First-principles data

| Compound | Space group | System | Functional | Remark | Result |
|---|---|---|---|---|---|
| a-InGaO (In:Ga = 1:1) | - | O atom (bonded to 1 In and 2 Ga; to 2 In and 1 Ga without the defect; 3.04 Å from the defect) at an O vacancy (charge +2; the missing O was bonded to 1 In and 2 Ga; nearest metals Ga at 1.9 Å, In at 2.5 Å, Ga at 2.7 Å, In at 3.4 Å and Ga at 3.5 Å) | LAK on r²SCAN geometries | such values missed their lab check; a learned potential made the glass; includes a lasting rearrangement of the glass; the sign means little, as η is near 1 | ¹⁷O NMR quadrupolar coupling parameter C_Q 3.19 MHz |
| hydroxylated wurtzite ZnO(10-10), with 3.0 terminal OH, 3.0 bridging OH and 3.0 H2O per nm² | - | surface O atom (bonded to 4 Zn; 2.6 Å below the surface's top heavy atom; one of 8 alike) | r²SCAN+rVV10 | - | shortest O-Zn bond distance 1.95 Å; maximum O–Zn bond length 1.99 Å |
| amorphous Ga₂O₃ | - | O atom (bonded to 3 Ga at 1.86 to 1.93 Å), pristine, quenched model 1 | r²SCAN with semicore states | such values missed their lab check; a learned potential made the glass | ¹⁷O NMR quadrupolar coupling parameter C_Q 6.14 MHz |
| BCl3 adsorbed on Ru(0001), with a quarter layer of O in hcp hollows (2×2) | - | coverage 0.99 per nm², intact | rev-vdW-DF2 | at best metastable, as a reacted form is lower in r2SCAN+rVV10 | shortest B-Ru bond length between adsorbate and surface 2.18 Å |
| Si₃N₄ | P6₃/m, hexagonal | β-Si₃N₄ type, pure shear stress on the (112̄0) plane in the [0001] direction | r2SCAN | - | change in volume when sheared to 1.4% strain 0.0 %; change in volume when sheared to 3.5% strain 0.0 %; change in volume when sheared to 7% strain -0.2 %; change in volume when sheared to 10.5% strain -0.3 %; change in volume when sheared to 14% strain -0.6 %; change in volume when sheared to 17.5% strain -1.0 % |
| the gas-phase dissociative ionization e⁻ + CoCl2(NH2) → CoCl(NH2) + Cl⁺ + 2 e⁻ | - | - | PBE0-D3(BJ)//ωB97X-D3(BJ) | not checked against measurements | Eth (thermochemical, 0 K) 15.33 eV |
| OH-terminated amorphous InGaZnO₄ (6.9 OH nm⁻²) | - | reaction MoO2Cl2 → MoO2Cl* + Cl* at a full inhibitor layer of aniline (bound by aniline + OH* → C6H6N* + H2O; 4.3 per nm²), in-plane cell area 1.16 nm² | rev-vdW-DF2//r²SCAN+rVV10 | not checked against measurements; an unconfirmed saddle; one patch of a glass that a learned potential made; the slab has a lower form | transition-state energy referenced to the reactants at infinite separation 0.22 eV; ΔE‡ (from the adsorbed state) 0.72 eV |
| monoclinic HfO₂ | P2₁/c, monoclinic | O vacancy adjacent to La on the Hf site, charge 0, spin 1/2, on the O site with 3 Hf at a mean 2.08 Å, about C1 symmetry, nucleus: O with 3 Hf at 2.06 to 2.17 Å, 3.72 Å from the atom with the most spin | HSE06 | - | local p-channel spin population (PAW-sphere projection) 0.007 electrons |